Calculated properties

Crystal; Case; Method; Remark; Result
monoclinic hafnium oxide; substitutional tungsten impurity at the hafnium site adjacent to hydrogen in an interstitial position, net spin 1 μB at charge 0 and 2 μB at charge -1; DD-r²SCAN; such barriers missed their lab check, and real ones can be far lower; Marcus-theory energy barrier to electron capture, initial charge 0 0.01 eV
bare Ir(111) substrate; ordered monolayer of the phosphonic acid C8H19O3P (R-PO(OH)2 → RPO3* + H2, R = octyl), 5.24 molecules per nm², 1 per cell; rev-vdW-DF2; "not checked against measurements; a thicker slab probably binds a little more strongly"; "ΔE_rxn per molecule (vs uncoated surface + gas, negative if favourable) -1.48 eV; SAM formation energy per area vs the unfunctionalized surface and gas-phase precursor (favorable when negative) -7.7 eV/nm²"